Simulation summary

Compound & Theory & Remark & Δ$_r$E for separately adsorbed species [eV] \\
\hline
the reaction CH3CH(CH2)OH* → CH3C(CH2)OH* + H* on Ru(0001) & r2SCAN+rVV10//rev-vdW-DF2 & not checked against measurements & -0.51 \\
CHOH(a) → HCO(a) + H(a) on the Mo(110) facet & RPBE//rev-vdW-DF2 & not checked against measurements & -1.37 \\